crystal  symmetry  system  experiment  functional  result
InMgRb₃Sn₃  P2₁/m  NM calculation  -  r2SCAN  density 3.65 g cm⁻³; energy of cohesion 2.31 eV/atom
BaF₅Tl  P2₁2₁2₁  -  -  r2SCAN+rVV10  density 7.15 g cm⁻³; energy above the convex hull of competing phases 28 meV/atom; energy of cohesion 4.31 eV/atom
IrLa₃Ni₂O₉  C2/c  -  -  r2SCAN+U  density 7.82 g cm⁻³; energy above the convex hull of competing phases 5 meV/atom
CsAu  Fm-3m  -  CsAu (CsCl type, Pm-3m): density = 7.065 g/cm³  r2SCAN  density 5.70 g cm⁻³; energy above the convex hull of competing phases 61 meV/atom; energy of cohesion 2.35 eV/atom
CoFeGaNb  F4̄3m  -  -  r2SCAN  density 8.73 g cm⁻³; energy above the convex hull of competing phases 86 meV/atom; energy of cohesion 4.90 eV/atom; electronic DOS g(EF) 0.32 per eV per atom
Al₃CuO₅  P1̄  -  -  r2SCAN  density 4.43 g cm⁻³; energy above the convex hull of competing phases 38 meV/atom; energy of cohesion 6.02 eV/atom
Cr5Mn4FeH10  P4/m  -  -  r2SCAN  density 6.43 g cm⁻³; energy above the convex hull of competing phases 77 meV/atom; energy of cohesion 2.90 eV/atom; electronic DOS g(EF) 0.32 per eV per atom
HfMgPt₂Sb₂  Pmn2₁  -  -  r2SCAN+rVV10  density 11.62 g cm⁻³; energy above the convex hull of competing phases 360 meV/atom; energy of cohesion 4.97 eV/atom; electronic DOS g(EF) 0.08 per eV per atom
Mn₃MoN₄  P3̄m1  -  -  r2SCAN  density 6.86 g cm⁻³; energy above the convex hull of competing phases 4 meV/atom; energy of cohesion 4.92 eV/atom; electronic DOS g(EF) 0.12 per eV per atom
Ge₃La₂V₂  Immm  -  -  r2SCAN  density 6.37 g cm⁻³; energy above the convex hull of competing phases 89 meV/atom; energy of cohesion 4.75 eV/atom; electronic DOS g(EF) 0.76 per eV per atom
MgFe4P2  Pnnm  -  -  r2SCAN  density 5.82 g cm⁻³; energy above the convex hull of competing phases 104 meV/atom; energy of cohesion 4.17 eV/atom; electronic DOS g(EF) 0.34 per eV per atom
Cr₄S₅  Cmc2₁  -  -  r2SCAN  density 4.05 g cm⁻³; energy above the convex hull of competing phases 51 meV/atom; energy of cohesion 4.13 eV/atom; electronic DOS g(EF) 0.35 per eV per atom
AlBiPtSe₄  P2₁/m  -  -  r2SCAN+rVV10  density 6.58 g cm⁻³; energy above the convex hull of competing phases 176 meV/atom; energy of cohesion 3.79 eV/atom; electronic DOS g(EF) 0.17 per eV per atom
B₆Co₆CrMn₄V  Pmm2  -  -  r2SCAN  density 7.36 g cm⁻³; energy above the convex hull of competing phases 31 meV/atom; energy of cohesion 5.18 eV/atom; electronic DOS g(EF) 0.36 per eV per atom
Ag₂CoFe  P4/mmm  -  -  r2SCAN  density 9.42 g cm⁻³; energy above the convex hull of competing phases 286 meV/atom; energy of cohesion 3.61 eV/atom; electronic DOS g(EF) 0.40 per eV per atom
Ag₂Mg₂O₅Si  P2₁/m  -  -  r2SCAN  density 4.72 g cm⁻³; energy above the convex hull of competing phases 94 meV/atom; energy of cohesion 4.91 eV/atom
MgMnN₂  I4̄2d  -  -  r2SCAN  density 3.86 g cm⁻³; energy above the convex hull of competing phases 253 meV/atom; energy of cohesion 4.23 eV/atom; electronic DOS g(EF) 0.35 per eV per atom
As₃ScW  P1  -  -  r2SCAN+rVV10  density 8.08 g cm⁻³; energy above the convex hull of competing phases 126 meV/atom; energy of cohesion 4.93 eV/atom; electronic DOS g(EF) 0.32 per eV per atom
Cr₆O₁₂W  R3̄  -  -  r2SCAN  density 5.32 g cm⁻³; energy of cohesion 5.51 eV/atom
Au₂CCr₂  P3̄m1  -  -  r2SCAN  density 12.33 g cm⁻³; energy of cohesion 4.32 eV/atom; electronic DOS g(EF) 0.312 per eV per atom
fluorite-type magnesium difluoride  -  -  MgF2 (P42/mnm): cohesive energy = 336.82 kcal/mol (single crystal, atomization enthalpy at 298.15 K); MgF2 (tetragonal, P42/mnm): density = 3.13 g/cm³  r2SCAN  density 3.47 g cm⁻³; energy above the convex hull of competing phases 155 meV/atom; energy of cohesion 4.84 eV/atom
Cu2ZrGeO6  P-1  -  -  r2SCAN  density 6.01 g cm⁻³; energy above the convex hull of competing phases 48 meV/atom; energy of cohesion 5.38 eV/atom
CuGaO₃  R3c  -  -  r2SCAN  density 6.31 g cm⁻³; energy above the convex hull of competing phases 53 meV/atom; energy of cohesion 4.35 eV/atom
COZn₄  P2₁  -  -  r2SCAN  density 5.71 g cm⁻³; energy above the convex hull of competing phases 101 meV/atom; energy of cohesion 3.17 eV/atom; electronic DOS g(EF) 0.14 per eV per atom